Relaxed structures from a DFT study of interstitial Ru in MgZnO2 (Pmc21)

They can include metastable forms and reference structures, such as a clean host or a free molecule. Learned potentials proposed many of the starting structures, and made any amorphous part.

A periodic cell (Mg16O32RuZn16, charge +2), relaxed in r2SCAN with forces of up to 0.25 eV/Å left:
65
Lattice="-6.5291 5.614 5.1527 -6.5291 5.614 -5.1527 -6.5291 -5.614 5.1527" pbc="T T T"
Mg -6.582 4.608 -2.655
O -8.195 3.694 -2.055
O -4.923 3.837 -2.018
O -9.792 6.47 -1.989
Mg -9.791 0.863 -0.124
Zn -11.493 3.783 -0.113
Zn -8.089 3.78 -0.113
Mg -6.533 0.966 -0.043
Zn -4.903 3.758 -0.037
Mg -9.791 6.556 -0.017
Zn -11.413 9.337 -0.024
Mg -3.262 1.063 0.064
Mg -13.002 6.534 0.061
O -13.072 10.307 0.524
O -11.378 1.855 0.608
O -8.206 1.855 0.609
O -4.94 1.889 0.6
O -13.046 4.67 0.613
O -6.536 4.669 0.611
O -11.397 7.471 0.601
O -9.79 4.668 0.684
Ru -9.793 2.794 1.783
Mg -6.472 -1.006 2.498
Mg -3.262 -0.979 2.477
Mg -9.792 -0.945 2.525
Zn -14.697 7.434 2.492
Zn -14.756 1.882 2.57
Zn -4.83 1.88 2.571
Mg -13.05 4.649 2.565
Mg -6.533 4.648 2.563
Zn -11.453 7.577 2.573
Zn -11.723 1.707 2.725
Zn -7.866 1.701 2.735
Mg -9.792 4.986 2.749
O -4.858 -1.92 3.098
O -8.131 -1.776 3.135
O -9.793 0.989 3.075
O -14.68 3.745 3.144
O -11.333 3.727 3.052
O -8.249 3.727 3.052
O -4.903 3.745 3.144
O -16.319 6.495 3.088
O -13.051 6.537 3.139
O -13.237 0.802 3.245
O -6.348 0.802 3.247
O -9.79 6.779 3.268
Mg -6.52 -4.649 5.106
Zn -8.151 -1.854 5.116
Mg -9.793 0.949 5.097
Zn -14.697 3.724 5.129
Zn -11.416 3.741 5.113
Zn -8.167 3.743 5.113
Mg -13.109 0.92 5.212
O -11.439 1.856 5.637
O -8.144 1.856 5.635
O -9.792 4.736 5.631
O -9.792 -0.915 5.687
O -16.32 4.673 5.719
O -13.039 4.694 5.677
O -8.112 -3.724 5.752
O -14.714 1.857 5.753
Zn -11.412 1.82 7.646
Mg -9.791 -0.991 7.658
Zn -14.658 1.965 7.724
O -13.06 0.922 8.289

A periodic cell (Mg16O32RuZn16, charge +4, atomic moments summing to 1.9 μB), relaxed in r2SCAN with forces of up to 0.34 eV/Å left:
65
Lattice="-6.5291 5.614 5.1527 -6.5291 5.614 -5.1527 -6.5291 -5.614 5.1527" pbc="T T T"
Mg -6.542 4.674 -2.574
O -4.919 3.719 -2.058
O -8.177 3.748 -2.035
O -9.749 6.515 -1.862
Zn -8.18 3.739 -0.072
Zn -4.889 3.748 -0.077
Zn -11.467 3.757 -0.083
Mg -3.247 0.959 -0.018
Zn -11.455 9.365 0.011
Mg -9.845 6.44 0.096
O -8.177 1.741 0.502
O -13.084 4.762 0.464
O -9.819 4.557 0.614
O -6.539 4.553 0.614
O -11.455 7.475 0.599
O -13.04 10.335 0.614
Mg -10.016 1.11 0.745
O -11.653 1.982 0.694
O -4.71 1.973 0.698
Mg -6.346 1.1 0.774
Zn -14.717 7.643 2.302
Mg -13.007 4.636 2.396
Mg -9.786 -1.044 2.583
Mg -6.571 -1.047 2.594
Mg -3.281 -0.936 2.577
Zn -14.702 1.766 2.56
Mg -9.821 4.623 2.581
Mg -6.532 4.628 2.581
Zn -11.457 7.459 2.591
Zn -8.177 1.931 2.734
Zn -11.661 1.966 2.683
Zn -4.685 1.971 2.687
O -9.867 0.936 2.897
O -6.485 0.936 2.904
O -8.181 -1.939 3.126
O -4.904 -1.888 3.092
O -11.477 3.801 3.21
O -8.175 3.768 3.17
O -4.876 3.805 3.214
O -16.144 6.478 3.235
O -13.286 6.462 3.229
O -9.871 6.493 3.174
O -13.128 0.899 3.289
O -14.706 3.939 3.252
Ru -14.702 5.705 4.39
Mg -9.843 0.985 4.98
Mg -6.512 0.99 4.984
Mg -6.582 -4.653 5.131
Zn -8.18 -1.868 5.117
Mg -13.039 0.822 5.248
Zn -14.696 3.336 5.232
Zn -11.42 3.75 5.16
Zn -8.169 3.834 5.155
O -8.179 1.872 5.532
O -9.803 -0.853 5.621
O -16.134 4.777 5.647
O -11.428 1.859 5.744
O -13.263 4.766 5.656
O -8.179 -3.716 5.781
O -9.832 4.716 5.765
O -14.706 1.626 5.851
Mg -9.878 -0.962 7.557
Zn -11.431 1.856 7.734
Zn -14.713 1.764 7.828
O -13.019 0.887 8.322

A periodic cell (Mg16O32RuZn16, atomic moments summing to 1.9 μB), relaxed in r2SCAN with forces of up to 0.40 eV/Å left:
65
Lattice="-6.5291 5.614 5.1527 -6.5291 5.614 -5.1527 -6.5291 -5.614 5.1527" pbc="T T T"
Mg -6.353 4.778 -2.779
Mg -9.777 4.642 -2.559
O -7.992 3.836 -2.297
O -4.889 3.751 -2.002
O -9.813 6.514 -1.955
Zn -7.473 4.088 -0.454
Mg -10.015 0.714 -0.113
Zn -11.608 3.654 -0.082
Zn -11.474 9.266 -0.089
Mg -6.579 0.894 -0.001
Mg -3.319 0.979 0.05
Zn -4.759 3.709 -0.028
Mg -9.84 6.604 0.011
O -13.011 10.326 0.472
O -11.568 1.743 0.588
O -4.977 1.855 0.592
O -13.108 4.663 0.618
O -6.17 4.92 0.611
O -11.486 7.454 0.595
O -8.323 1.396 0.661
Ru -9.225 3.128 0.656
O -10.11 4.861 0.802
Mg -6.534 4.659 2.541
Mg -9.773 -0.965 2.567
Mg -6.563 -0.943 2.551
Zn -14.695 1.848 2.594
Zn -4.938 1.824 2.587
Zn -11.377 1.906 2.565
Mg -13.07 4.645 2.587
Zn -14.725 7.476 2.613
Zn -11.461 7.478 2.571
Zn -8.21 1.9 2.732
Mg -9.807 4.693 2.792
O -8.158 -1.886 3.144
O -4.928 -1.845 3.116
O -4.9 3.715 3.102
O -16.362 6.462 3.103
O -13.045 0.94 3.178
O -9.835 0.872 3.247
O -6.568 0.907 3.208
O -14.699 3.729 3.172
O -11.463 3.753 3.23
O -13.085 6.526 3.191
O -9.822 6.592 3.245
O -8.12 3.805 3.319
Mg -6.654 -4.682 5.068
Zn -8.15 -1.916 5.119
Mg -12.982 1.118 5.132
Mg -9.81 0.926 5.206
Mg -6.567 0.915 5.18
Zn -14.715 3.735 5.151
Zn -11.421 3.787 5.202
Zn -8.157 3.728 5.285
O -9.719 -0.952 5.737
O -14.7 1.835 5.715
O -8.214 -3.766 5.762
O -8.179 1.83 5.771
O -11.366 1.94 5.761
O -16.399 4.544 5.759
O -13.084 4.658 5.755
O -9.803 4.733 5.772
Mg -9.789 -1.023 7.674
Zn -14.728 1.855 7.695
Zn -11.442 1.87 7.718
O -13.086 0.935 8.279

A periodic cell (Mg16O32RuZn16, charge -2), relaxed in r2SCAN with forces of up to 0.39 eV/Å left:
65
Lattice="-6.5291 5.614 5.1527 -6.5291 5.614 -5.1527 -6.5291 -5.614 5.1527" pbc="T T T"
Mg -6.338 4.763 -2.693
Mg -9.749 4.615 -2.446
O -7.958 3.839 -2.241
O -4.833 3.713 -2.034
O -9.801 6.533 -1.947
Zn -7.603 4.162 -0.238
Mg -9.938 0.738 -0.135
Zn -4.785 3.672 -0.064
Zn -11.629 3.754 -0.126
Zn -11.511 9.3 -0.107
Mg -6.591 0.917 -0.014
Mg -13.097 6.533 0.036
Mg -9.84 6.547 0.032
Mg -3.296 0.922 0.053
O -13.008 10.348 0.545
O -11.503 1.769 0.551
O -4.946 1.82 0.589
Ru -9.365 3.104 0.617
O -13.22 4.656 0.591
O -6.061 4.985 0.571
O -11.49 7.502 0.562
O -8.306 1.235 0.719
O -10.486 4.985 0.89
Mg -9.764 -0.946 2.512
Mg -6.597 -0.901 2.523
Zn -11.245 1.973 2.529
Mg -6.571 4.654 2.469
Zn -11.421 7.432 2.535
Zn -14.667 1.833 2.591
Zn -4.942 1.818 2.592
Zn -8.242 1.948 2.608
Mg -13.037 4.64 2.554
Mg -9.81 4.628 2.676
Zn -14.718 7.513 2.674
O -8.168 -1.902 3.093
O -4.978 -1.83 3.059
O -12.975 0.989 3.128
O -4.928 3.722 3.078
O -16.357 6.433 3.068
O -6.575 0.926 3.22
O -14.687 3.724 3.157
O -13.063 6.517 3.172
O -9.817 0.834 3.296
O -11.478 3.763 3.311
O -9.794 6.544 3.252
O -8.109 3.818 3.365
Mg -6.603 -4.677 5.096
Zn -8.198 -1.951 5.068
Mg -12.947 1.148 5.079
Zn -14.703 3.749 5.138
Mg -9.797 0.904 5.242
Zn -8.147 3.728 5.313
Zn -11.381 3.801 5.255
O -9.735 -0.995 5.735
O -14.684 1.836 5.696
O -16.411 4.534 5.706
O -13.07 4.66 5.738
O -8.199 -3.789 5.752
O -8.174 1.829 5.815
O -11.346 1.946 5.781
O -9.775 4.723 5.874
Mg -9.794 -1.048 7.664
Zn -14.722 1.823 7.682
Zn -11.438 1.869 7.736
O -13.08 0.918 8.297

A periodic cell (Mg16O32RuZn16, charge -1, atomic moments summing to 1 μB), relaxed in r2SCAN with forces of up to 0.28 eV/Å left:
65
Lattice="-6.5291 5.614 5.1527 -6.5291 5.614 -5.1527 -6.5291 -5.614 5.1527" pbc="T T T"
Mg -6.354 4.792 -2.743
Mg -9.772 4.663 -2.517
O -7.99 3.888 -2.263
O -4.87 3.751 -2.004
O -9.813 6.55 -1.957
Zn -7.41 4.013 -0.332
Mg -10.036 0.664 -0.108
Zn -11.576 3.708 -0.058
Zn -11.523 9.232 -0.094
Mg -6.619 0.938 0.019
Mg -3.315 0.953 0.014
Zn -4.748 3.703 -0.029
Mg -9.837 6.597 0.012
Ru -9.201 2.962 0.544
O -13.012 10.341 0.498
O -11.553 1.769 0.577
O -4.957 1.843 0.583
O -13.131 4.666 0.636
O -6.081 4.994 0.61
O -11.501 7.431 0.601
O -10.113 4.837 0.704
O -8.369 1.129 0.77
Mg -9.766 -0.938 2.546
Mg -6.564 -0.921 2.532
Zn -11.325 1.934 2.55
Mg -6.548 4.662 2.51
Zn -4.95 1.82 2.578
Zn -14.692 1.859 2.576
Mg -13.076 4.663 2.603
Mg -9.788 4.66 2.646
Zn -11.475 7.476 2.576
Zn -8.227 1.923 2.676
Zn -14.755 7.534 2.688
O -8.157 -1.88 3.123
O -4.94 -1.827 3.122
O -4.922 3.712 3.096
O -16.389 6.443 3.095
O -6.575 0.917 3.227
O -13.023 0.985 3.151
O -14.702 3.735 3.178
O -11.448 3.782 3.209
O -13.103 6.541 3.203
O -9.825 6.559 3.205
O -9.843 0.87 3.297
O -8.127 3.823 3.331
Mg -6.642 -4.67 5.075
Zn -8.144 -1.911 5.101
Mg -12.967 1.151 5.104
Mg -9.815 0.931 5.247
Mg -6.596 0.916 5.197
Zn -14.707 3.754 5.162
Zn -11.388 3.812 5.178
Zn -8.169 3.741 5.296
O -8.22 -3.765 5.74
O -9.705 -0.962 5.744
O -14.691 1.84 5.708
O -16.442 4.473 5.743
O -13.056 4.66 5.733
O -8.188 1.848 5.818
O -11.363 1.976 5.771
O -9.798 4.744 5.815
Mg -9.801 -1.036 7.675
Zn -14.732 1.853 7.688
Zn -11.454 1.89 7.73
O -13.095 0.935 8.287

A periodic cell (Mg16O32RuZn16, charge +1, atomic moments summing to 2.8 μB), relaxed in r2SCAN with forces of up to 0.24 eV/Å left:
65
Lattice="-6.5291 5.614 5.1527 -6.5291 5.614 -5.1527 -6.5291 -5.614 5.1527" pbc="T T T"
Mg -6.384 4.762 -2.855
O -8.038 3.805 -2.372
O -4.935 3.769 -2.012
O -9.802 6.48 -1.975
Zn -7.514 4.088 -0.588
Mg -9.923 0.784 -0.051
Zn -11.445 9.298 -0.095
Mg -6.548 0.894 0.011
Zn -11.558 3.684 -0.021
Zn -4.768 3.712 -0.035
Mg -9.833 6.595 0.004
Mg -3.297 1.04 0.074
Mg -13.042 6.515 0.059
O -13.063 10.311 0.385
O -11.53 1.766 0.548
O -4.968 1.866 0.608
O -13.097 4.657 0.636
O -6.25 4.856 0.564
O -11.459 7.486 0.598
O -8.242 1.511 0.752
Ru -9.115 3.242 0.927
O -10.115 4.892 0.921
Mg -3.262 -0.965 2.468
Zn -11.42 1.881 2.541
Mg -6.552 4.655 2.506
Zn -14.717 7.446 2.531
Mg -9.794 -0.993 2.575
Mg -6.517 -0.987 2.592
Zn -4.907 1.848 2.591
Zn -14.69 1.856 2.609
Mg -13.104 4.636 2.597
Zn -11.473 7.504 2.571
Zn -8.155 1.694 2.853
Mg -9.923 4.787 2.973
O -8.219 3.72 3.09
O -4.922 3.733 3.097
O -8.153 -1.865 3.162
O -4.858 -1.868 3.168
O -13.055 0.902 3.16
O -9.866 0.86 3.232
O -14.723 3.73 3.192
O -11.514 3.713 3.234
O -16.327 6.499 3.153
O -13.095 6.528 3.19
O -6.481 0.859 3.25
O -9.827 6.681 3.28
Mg -6.63 -4.66 5.04
Zn -8.15 -1.904 5.139
Mg -12.994 1.08 5.126
Mg -9.834 0.908 5.193
Zn -14.716 3.732 5.166
Zn -11.484 3.73 5.2
Zn -8.163 3.697 5.162
O -9.809 4.722 5.607
O -14.699 1.835 5.705
O -8.174 1.82 5.68
O -8.176 -3.756 5.781
O -9.735 -0.951 5.759
O -11.381 1.903 5.79
O -16.385 4.59 5.766
O -13.085 4.662 5.79
Mg -9.802 -0.996 7.704
Zn -14.729 1.885 7.68
Zn -11.442 1.847 7.752
O -13.106 0.921 8.252

A periodic cell (Mg16O32RuZn16, charge +3, atomic moments summing to 1 μB), relaxed in r2SCAN with forces of up to 0.35 eV/Å left:
65
Lattice="-6.5291 5.614 5.1527 -6.5291 5.614 -5.1527 -6.5291 -5.614 5.1527" pbc="T T T"
Mg -6.546 4.677 -2.579
O -4.923 3.728 -2.05
O -8.177 3.751 -2.041
O -9.754 6.511 -1.871
Zn -8.179 3.733 -0.072
Zn -11.461 3.761 -0.071
Zn -4.891 3.753 -0.071
Mg -3.249 0.961 -0.021
Zn -11.443 9.367 0.008
Mg -9.844 6.452 0.09
O -8.178 1.797 0.537
O -13.08 4.762 0.475
O -9.817 4.576 0.619
O -6.537 4.575 0.614
O -11.458 7.472 0.591
O -13.044 10.333 0.608
Mg -9.995 1.09 0.703
Mg -6.364 1.087 0.725
O -11.635 1.973 0.686
O -4.722 1.967 0.689
Mg -13.02 4.652 2.42
Zn -14.712 7.6 2.364
Mg -6.566 -1.05 2.585
Mg -9.79 -1.044 2.579
Mg -3.28 -0.939 2.573
Zn -14.708 1.814 2.569
Mg -9.821 4.634 2.585
Mg -6.532 4.632 2.581
Zn -11.481 7.457 2.597
Zn -8.181 1.935 2.69
Zn -11.648 1.962 2.676
Zn -4.704 1.953 2.679
O -9.868 0.934 2.912
O -6.491 0.93 2.913
O -8.18 -1.93 3.139
O -4.901 -1.891 3.103
O -11.473 3.799 3.206
O -8.176 3.77 3.175
O -4.882 3.793 3.201
O -14.705 3.859 3.182
O -16.194 6.478 3.234
O -13.219 6.48 3.223
O -9.861 6.506 3.17
O -13.128 0.902 3.278
Ru -14.702 5.687 4.397
Mg -9.835 0.99 4.99
Mg -6.522 0.991 4.991
Mg -6.577 -4.654 5.13
Zn -8.177 -1.867 5.131
Mg -13.038 0.839 5.24
Zn -14.709 3.353 5.197
Zn -11.439 3.761 5.167
Zn -8.174 3.824 5.164
O -9.804 -0.853 5.629
O -8.179 1.874 5.566
O -11.425 1.862 5.745
O -16.193 4.743 5.678
O -13.221 4.742 5.683
O -8.177 -3.726 5.769
O -14.705 1.64 5.842
O -9.833 4.72 5.761
Mg -9.863 -0.962 7.575
Zn -11.398 1.838 7.75
Zn -14.705 1.778 7.818
O -13.02 0.89 8.321

A periodic cell (Mg16O32RuZn16, charge +5, atomic moments summing to 2.8 μB), relaxed in r2SCAN with forces of up to 0.29 eV/Å left:
65
Lattice="-6.5291 5.614 5.1527 -6.5291 5.614 -5.1527 -6.5291 -5.614 5.1527" pbc="T T T"
Mg -6.54 4.659 -2.571
O -4.915 3.722 -2.057
O -8.178 3.728 -2.036
O -9.751 6.493 -1.857
Zn -11.457 3.742 -0.087
Zn -8.178 3.743 -0.076
Zn -4.889 3.746 -0.08
Mg -3.254 0.96 -0.019
Zn -11.465 9.386 0.01
Mg -9.836 6.431 0.096
O -8.174 1.688 0.413
O -13.08 4.757 0.442
O -9.813 4.542 0.613
O -6.541 4.54 0.613
O -11.441 7.488 0.586
O -13.047 10.336 0.622
O -11.653 1.984 0.715
O -4.697 1.986 0.717
Mg -10.016 1.128 0.842
Mg -6.332 1.131 0.849
Zn -14.713 7.665 2.249
Mg -12.992 4.617 2.362
Zn -14.704 1.669 2.529
Mg -9.783 -1.041 2.605
Mg -6.57 -1.04 2.608
Mg -3.287 -0.954 2.579
Mg -9.825 4.618 2.578
Mg -6.531 4.62 2.579
Zn -11.399 7.49 2.559
Zn -11.684 1.966 2.706
Zn -4.663 1.973 2.706
O -9.86 0.94 2.909
O -6.491 0.943 2.91
Zn -8.178 1.933 2.86
O -8.177 -1.95 3.099
O -4.91 -1.896 3.09
O -11.484 3.8 3.213
O -8.178 3.778 3.173
O -4.871 3.805 3.219
O -16.109 6.448 3.234
O -13.31 6.445 3.227
O -9.874 6.485 3.174
O -13.13 0.878 3.294
O -14.704 4.013 3.292
Ru -14.707 5.724 4.331
Mg -9.859 0.985 4.989
Mg -6.493 0.988 4.99
Mg -6.572 -4.653 5.132
Zn -8.174 -1.876 5.093
Mg -13.048 0.814 5.248
Zn -11.417 3.76 5.155
Zn -8.179 3.866 5.155
Zn -14.703 3.359 5.298
O -8.177 1.874 5.497
O -9.795 -0.857 5.601
O -16.114 4.823 5.63
O -13.291 4.828 5.625
O -11.442 1.867 5.736
O -8.177 -3.715 5.775
O -14.705 1.631 5.848
O -9.842 4.72 5.772
Mg -9.891 -0.992 7.521
Zn -11.499 1.872 7.707
Zn -14.717 1.746 7.828
O -13.026 0.873 8.325

A periodic cell (Mg16O32RuZn16, charge +3, atomic moments summing to 1 μB), relaxed in r2SCAN with forces of up to 0.25 eV/Å left:
65
Lattice="-6.5291 5.614 5.1527 -6.5291 5.614 -5.1527 -6.5291 -5.614 5.1527" pbc="T T T"
Mg -9.757 4.623 -2.597
Mg -6.53 4.566 -2.51
O -9.817 6.514 -2.064
O -8.164 3.686 -2.01
O -4.856 3.719 -2.023
Mg -9.785 6.589 -0.07
Mg -9.757 0.948 0.005
Mg -6.573 0.953 0.02
Zn -8.17 3.746 -0.013
Zn -11.353 3.757 -0.045
Zn -4.904 3.766 -0.044
Zn -11.402 9.358 0.003
Mg -12.994 6.447 0.076
Mg -3.476 1.12 0.229
O -6.525 4.755 0.462
O -8.161 1.891 0.64
O -13.01 4.575 0.636
O -9.76 4.751 0.574
O -11.398 7.469 0.62
O -13.143 10.346 0.574
O -11.222 1.967 0.722
O -5.07 1.959 0.682
Mg -12.857 1.084 0.848
Mg -6.431 4.601 2.405
Mg -9.807 4.655 2.506
Mg -9.761 -0.947 2.587
Mg -6.499 -0.948 2.601
Zn -8.115 1.807 2.595
Mg -16.307 4.617 2.604
Mg -13.022 4.622 2.605
Zn -11.421 7.468 2.583
Zn -14.752 1.9 2.673
Zn -4.97 1.883 2.661
Zn -11.175 1.963 2.719
Zn -14.684 7.387 2.693
O -12.989 0.942 2.939
O -4.866 -1.888 3.123
O -8.133 -1.863 3.156
O -14.662 3.741 3.179
O -11.369 3.798 3.245
O -8.104 3.842 3.217
O -4.891 3.751 3.198
O -16.361 6.489 3.195
O -12.995 6.496 3.21
O -9.701 0.89 3.301
O -6.531 0.899 3.272
O -9.632 6.494 3.338
Ru -8.034 5.64 4.418
Mg -13.025 1.001 5.012
Zn -8.116 -1.887 5.122
Zn -8.164 3.343 5.243
Zn -11.416 3.749 5.202
Zn -14.666 3.801 5.169
Mg -9.799 0.823 5.263
O -14.665 1.873 5.634
O -8.145 -3.855 5.694
O -9.61 4.768 5.67
O -9.774 -1.056 5.786
O -11.411 1.851 5.758
O -16.324 4.701 5.774
O -13.017 4.71 5.788
O -8.129 1.624 5.865
Zn -14.66 1.988 7.568
Zn -11.442 1.841 7.767
O -13.171 0.827 8.337

A periodic cell (Mg16O32RuZn16, charge +3, atomic moments summing to 1 μB), relaxed in r2SCAN with forces of up to 0.22 eV/Å left:
65
Lattice="-6.5291 5.614 5.1527 -6.5291 5.614 -5.1527 -6.5291 -5.614 5.1527" pbc="T T T"
Mg -6.504 4.626 -2.649
Mg -9.855 4.679 -2.511
O -4.86 3.741 -2.102
O -8.169 3.752 -2.118
O -9.809 6.537 -1.966
Mg -6.513 0.936 -0.183
Mg -9.749 0.974 -0.085
Mg -3.274 0.971 -0.103
Zn -8.134 3.789 -0.101
Zn -4.872 3.781 -0.095
Zn -11.394 3.632 -0.009
Mg -9.8 6.547 -0.015
Zn -11.064 9.502 0.081
O -8.106 1.89 0.439
O -4.914 1.882 0.425
O -13.042 10.099 0.447
O -6.505 4.697 0.498
O -11.533 7.534 0.452
O -11.397 1.747 0.557
O -9.778 4.655 0.573
O -13.039 4.425 0.706
Mg -13.065 6.294 0.723
Zn -8.251 1.774 2.364
Zn -4.776 1.785 2.354
Mg -6.496 4.731 2.429
Zn -14.691 1.798 2.535
Zn -11.398 1.812 2.534
Mg -9.75 4.587 2.545
Mg -9.715 -0.951 2.625
Mg -6.517 -0.921 2.598
Zn -14.759 7.489 2.611
Zn -11.34 7.491 2.6
Mg -13.037 4.412 2.667
O -13.046 6.447 2.881
O -13.039 0.871 3.091
O -16.325 6.479 3.101
O -9.765 6.481 3.078
O -8.112 -1.883 3.17
O -4.921 -1.882 3.174
O -9.756 0.914 3.17
O -6.508 1.05 3.188
O -14.737 3.665 3.196
O -11.337 3.672 3.202
O -8.024 3.656 3.226
O -4.959 3.67 3.189
Ru -6.522 2.716 4.337
Mg -6.512 -4.722 5.103
Zn -8.15 -1.995 5.138
Mg -9.779 0.926 5.122
Mg -13.046 0.96 5.065
Zn -14.595 3.695 5.171
Zn -11.484 3.704 5.177
Zn -8.468 3.85 5.395
O -8.08 1.89 5.635
O -8.16 -3.876 5.71
O -9.759 -0.959 5.714
O -14.691 1.828 5.713
O -11.405 1.833 5.717
O -13.045 4.755 5.747
O -16.117 4.791 5.818
O -9.968 4.8 5.825
Mg -9.778 -1.016 7.676
Zn -14.639 1.874 7.689
Zn -11.446 1.869 7.696
O -13.045 0.895 8.303

A periodic cell (Mg16O32RuZn16, charge +2), relaxed in r2SCAN with forces of up to 0.24 eV/Å left:
65
Lattice="-6.5291 5.614 5.1527 -6.5291 5.614 -5.1527 -6.5291 -5.614 5.1527" pbc="T T T"
Mg -6.542 4.637 -2.571
O -4.906 3.739 -2.002
O -8.186 3.786 -1.967
O -9.826 6.533 -1.867
Ru -11.435 5.605 -0.74
Mg -6.537 1.028 -0.078
Mg -3.277 1.023 -0.079
Mg -9.771 0.872 0.037
Zn -8.171 3.775 -0.006
Zn -4.913 3.792 -0.009
Zn -11.438 9.376 -0.035
Zn -11.453 3.419 0.161
Mg -9.558 6.758 0.181
O -13.025 4.778 0.545
O -9.852 4.78 0.549
O -11.435 7.395 0.51
O -8.177 1.883 0.591
O -4.905 1.899 0.553
O -6.551 4.723 0.603
O -13.089 10.226 0.608
O -11.438 1.661 0.677
Mg -6.586 -0.941 2.49
Mg -3.231 -0.947 2.491
Zn -4.903 1.957 2.497
Mg -9.803 -0.972 2.581
Zn -14.674 1.884 2.569
Zn -8.196 1.889 2.568
Mg -13.064 4.683 2.557
Mg -9.813 4.684 2.558
Mg -6.539 4.682 2.569
Zn -14.79 7.534 2.64
Zn -11.435 7.492 2.573
Zn -11.441 1.825 2.671
O -11.439 3.748 3.101
O -14.695 3.762 3.12
O -8.181 3.766 3.118
O -13.099 6.575 3.084
O -9.771 6.577 3.085
O -8.159 -1.824 3.186
O -4.911 -1.808 3.167
O -13.095 0.897 3.189
O -9.78 0.903 3.187
O -4.908 3.773 3.152
O -16.361 6.535 3.231
O -6.516 0.926 3.284
Zn -8.183 -1.841 5.147
Zn -14.638 3.816 5.104
Zn -11.445 3.787 5.116
Zn -8.243 3.82 5.099
Mg -6.575 -4.746 5.188
Mg -13.015 0.971 5.153
Mg -9.858 0.972 5.152
Mg -6.784 1.147 5.335
O -8.168 -3.734 5.745
O -13.046 4.793 5.7
O -9.838 4.79 5.702
O -9.801 -0.892 5.755
O -11.437 1.925 5.753
O -14.506 1.997 5.815
O -8.366 1.997 5.812
O -16.318 4.616 5.761
Mg -9.807 -0.932 7.722
Zn -11.432 1.855 7.725
Zn -14.608 1.923 7.796
O -13.035 0.922 8.383

A periodic cell (Mg16O32RuZn16, atomic moments summing to 2 μB), relaxed in r2SCAN with forces of up to 0.40 eV/Å left:
65
Lattice="-6.5291 5.614 5.1527 -6.5291 5.614 -5.1527 -6.5291 -5.614 5.1527" pbc="T T T"
O -6.683 4.926 -4.186
Mg -6.638 4.773 -2.196
O -4.869 3.832 -2.074
O -9.679 6.331 -2.066
O -8.187 3.657 -1.932
Ru -11.555 8.633 -0.917
Mg -9.79 6.546 -0.086
Mg -6.551 0.912 -0.013
Mg -3.217 0.895 -0.036
Mg -9.72 1.02 0.012
Zn -8.25 3.749 0.02
Zn -11.42 3.764 -0.025
Zn -4.902 3.743 0.157
O -6.583 4.797 0.355
O -4.877 1.796 0.482
O -11.408 1.86 0.547
O -8.1 1.913 0.602
O -13.039 4.669 0.645
O -9.823 4.716 0.627
O -11.473 7.347 0.635
O -9.539 -0.665 0.976
Zn -4.846 1.446 2.392
Mg -6.644 4.769 2.371
Mg -6.537 -1.106 2.47
Mg -3.205 -1.117 2.453
Zn -11.399 1.901 2.54
O -4.944 3.92 2.508
Zn -14.703 1.88 2.573
Zn -8.106 1.9 2.581
Mg -13.051 4.648 2.61
Mg -9.821 4.672 2.59
Zn -14.638 7.455 2.558
Zn -11.447 7.495 2.638
Mg -9.636 -0.833 2.964
O -4.873 -1.883 3.144
O -6.582 0.735 3.089
O -14.722 3.777 3.136
O -11.426 3.762 3.148
O -8.154 3.804 3.101
O -8.091 -1.94 3.238
O -13.035 1.083 3.245
O -16.282 6.516 3.191
O -13.046 6.516 3.188
O -9.82 6.54 3.166
O -9.772 1.083 3.268
Mg -6.594 0.866 5.088
Zn -14.841 3.781 5.13
Zn -11.397 3.754 5.115
Zn -7.908 3.754 5.095
Mg -6.562 -4.609 5.161
Zn -8.098 -1.895 5.196
Mg -13.065 1.127 5.173
Mg -9.803 1.103 5.2
O -9.746 -0.84 5.56
O -14.752 1.899 5.735
O -8.123 1.881 5.745
O -13.067 4.638 5.67
O -9.72 4.625 5.653
O -8.195 -3.736 5.75
O -11.433 1.912 5.834
Zn -17.892 4.378 6.146
Mg -9.737 -0.896 7.585
Zn -14.752 1.869 7.708
Zn -11.42 1.823 7.81
O -13.105 0.927 8.333

A periodic cell (Mg16O32RuZn16, charge +4, atomic moments summing to 1.9 μB), relaxed in r2SCAN with forces of up to 0.19 eV/Å left:
65
Lattice="-6.5291 5.614 5.1527 -6.5291 5.614 -5.1527 -6.5291 -5.614 5.1527" pbc="T T T"
Mg -6.473 4.641 -2.561
Mg -9.786 4.687 -2.575
O -8.136 3.733 -2.042
O -9.734 6.527 -1.965
O -4.823 3.691 -1.893
Mg -3.1 2.304 -0.397
Zn -8.246 3.748 -0.06
Mg -9.83 0.934 0.013
Zn -11.327 3.749 -0.008
Mg -9.764 6.622 -0.013
Zn -11.372 9.42 -0.031
Mg -13.06 0.941 0.061
Zn -5.063 3.878 0.059
Mg -6.696 1.078 0.493
O -4.803 1.791 0.532
O -11.409 7.531 0.532
O -11.428 1.898 0.638
O -9.772 4.772 0.597
O -12.851 4.882 0.648
O -13.025 10.287 0.634
O -8.333 1.95 0.675
O -6.648 4.635 0.68
Zn -11.517 7.566 2.421
Mg -9.655 4.663 2.512
Zn -14.817 7.525 2.543
Mg -9.748 -0.967 2.596
Mg -6.486 -1.04 2.607
Zn -14.647 1.838 2.552
Zn -11.407 1.778 2.579
Zn -4.784 1.843 2.604
Mg -16.262 4.56 2.558
Mg -6.512 4.606 2.65
Mg -13.009 4.654 2.583
Zn -8.279 1.914 2.665
O -6.535 0.91 2.956
O -4.848 -1.94 3.148
O -4.854 3.708 3.134
O -13.021 0.901 3.214
O -14.597 3.738 3.161
O -16.245 6.429 3.192
O -8.161 -1.955 3.273
O -9.815 0.882 3.258
O -8.145 3.749 3.259
O -9.872 6.535 3.313
O -11.317 3.914 3.356
O -12.724 6.405 3.536
Ru -11.192 5.631 4.599
Mg -6.481 1.051 4.995
Zn -14.672 3.758 5.103
Mg -13.121 0.849 5.166
Mg -9.726 0.759 5.205
Zn -8.116 3.741 5.2
Zn -7.808 -1.728 5.263
Zn -11.452 3.241 5.296
O -9.737 -1.191 5.697
O -9.944 4.637 5.703
O -12.822 4.704 5.726
O -8.035 -3.604 5.76
O -8.137 1.813 5.755
O -14.652 1.906 5.771
O -16.248 4.69 5.79
O -11.409 1.505 5.862
Zn -14.483 1.854 7.679
Zn -11.385 1.752 7.851
O -13.033 0.853 8.404
